Calculated properties

Crystal  Space group  Case  Functional  Remark  Result  measured
Sb2Se5  No. 15  -  optB86b-vdW  -  electronic DOS in a window of about ±0.4 eV centered on the Fermi energy 0.432 states/eV per atom  -
Rb3KSe2  No. 115  -  PBEsol  -  low-frequency dielectric constant 6.3  -
ZrGe  No. 62  -  HSE06  -  electronic DOS in a window of about ±0.2 eV centered on the Fermi energy 0.180 states/eV per atom  -
Mg3GaN  Pm-3m  -  LAK  -  mean atomic volume 15.5 Å³/atom  -
K2Mg2Si2O7  No. 162  P = 1.5 GPa  HSE06  -  computed energy gap 7.13 eV  -
Cu2CdGeTe4  I-42m  -  PET-OMat-S+D3(BJ) (machine-learned potential)  -  mean atomic volume 28.2 Å³/atom  -
CaNi3Al2  No. 191  P = 2 GPa  LDA  -  mean atomic volume 14.0 Å³/atom  -
chalcopyrite CuInS2  I-42d  -  MVS  -  computed energy gap 0.85 eV  band gap 1.5 eV (tetragonal, direct)
chalcopyrite CuBS2  -  uniaxial strain ε = +0.5% along [110]  vdW-DF  -  mean atomic volume 15.4 Å³/atom  -
Sn2Si  No. 12  -  PBEsol  doubtful: it relaxed to a cell whose proportions differ from the given one's by over 8%  electronic DOS in a window of about ±0.4 eV centered on the Fermi energy 0.134 states/eV per atom; highest zone-center phonon frequency of the computed cell 371.9 cm⁻¹  -
CdSn2Se2Te  P3m1  +1.5% biaxial strain in the (0001) plane  PBEsol  -  electronic DOS in a window of about ±0.2 eV centered on the Fermi energy 0.051 states/eV per atom; strain energy Es 2.429 meV/atom; mean in-plane stress σ∥ (positive = tensile) 1.038 GPa  -
CoMn3Ni4  P4/mmm  +0.8% uniaxial strain along [110]  PBEsol+DMFT  not the ground state  maximum dynamically screened moment of a d shell in the paramagnetic state 2.322 Bohr magnetons; maximum instantaneous local moment of a d shell 2.881 Bohr magnetons  -